Calculated properties

[PBEsol] (110) CrTaC₂ surface [P4/mmm], d_slab = 10.8 Å (remark: doubtful): nearest-neighbor distance averaged over all atoms = 2.073 Å, slab thickness d between the centres of the outermost atoms = 8.675 Å, minimum atomic pair distance r_min = 1.919 Å
[r2SCAN] (100) Zr₂Rh₂In surface [P4/mbm], d_slab = 3.7 Å: nearest-neighbor distance averaged over all atoms = 2.570 Å, slab thickness d between the centres of the outermost atoms = 2.149 Å, minimum atomic pair distance r_min = 2.527 Å
[r2SCAN] TaWGe [P-62m], (10-10) surface, 12.2 Å film: nearest-neighbor distance averaged over all atoms = 2.593 Å, slab thickness d between the centres of the outermost atoms = 10.49 Å, minimum atomic pair distance r_min = 2.466 Å
[r2SCAN] (010) W₂MoVO₈ surface [Cmm2], d_slab = 6.8 Å: nearest-neighbor distance averaged over all atoms = 1.894 Å, slab thickness d between the centres of the outermost atoms = 7.031 Å, minimum atomic pair distance r_min = 1.783 Å
[PBEsol] CaPt2Ga2, (100) film, about 8 Å thick (on the ordered crystal's own axes), with Eu for the outermost Ca: nearest-neighbor distance averaged over all atoms = 2.614 Å, out-of-plane distance between the outermost atoms = 6.256 Å, nearest-neighbour distance from a substitution site to the rest of the slab = 3.048 Å
[PBEsol] (010) Na₃ErCl₆ surface [P2₁/c], d_slab = 3.6 Å: nearest-neighbor distance averaged over all atoms = 2.556 Å, slab thickness d between the centres of the outermost atoms = 2.779 Å, minimum atomic pair distance r_min = 2.507 Å
[r2SCAN] (110) HfFePtAl surface [F-43m], d_slab = 10.9 Å: nearest-neighbor distance averaged over all atoms = 2.651 Å, slab thickness d between the centres of the outermost atoms = 8.992 Å, minimum atomic pair distance r_min = 2.595 Å
[r2SCAN] (110) Pt₃Si surface [C2/m], d_slab = 4.5 Å: nearest-neighbor distance averaged over all atoms = 2.349 Å, slab thickness d between the centres of the outermost atoms = 2.265 Å, minimum atomic pair distance r_min = 2.345 Å
[HSE06] Ag2CdGeSeTe3 [Cm], (010) surface, 4.4 Å film: nearest-neighbor distance averaged over all atoms = 2.571 Å, slab thickness d between the centres of the outermost atoms = 4.183 Å, minimum atomic pair distance r_min = 2.399 Å
[r2SCAN] (110) Ru₃RhAl₄ surface [P4/mmm], d_slab = 8.4 Å: nearest-neighbor distance averaged over all atoms = 2.556 Å, slab thickness d between the centres of the outermost atoms = 6.322 Å, minimum atomic pair distance r_min = 2.525 Å
[r2SCAN] (100) CsGaP surface [Immm], d_slab = 3.8 Å: nearest-neighbor distance averaged over all atoms = 2.574 Å, slab thickness d between the centres of the outermost atoms = 3.461 Å, minimum atomic pair distance r_min = 2.083 Å
[r2SCAN] (100) Bi₂Se₂Te surface [Immm], d_slab = 12.7 Å: nearest-neighbor distance averaged over all atoms = 2.728 Å, slab thickness d between the centres of the outermost atoms = 11.50 Å, minimum atomic pair distance r_min = 2.639 Å